We ran r2SCAN+rVV10 on tetrakis(dimethylamido)hafnium adsorbed on a full inhibitor layer of aniline (bound by aniline → C6H6N* + ½ H2; 3.0 per nm²), less one molecule per cell, on clean rhodium (111) surface (surface cell area 0.99 nm²) (remark: r2SCAN+rVV10's magnetism here may be an artefact) and found that its shortest Hf–N distance between the molecule and an inhibitor (Hf in the molecule, N in the inhibitor) is 2.54 angstrom, its elevation of the precursor's Hf above the highest non-hydrogen atom of the undisturbed layer is 2.4 angstrom and its net QTAIM (Bader) charge of the adsorbed species is 0.13 e.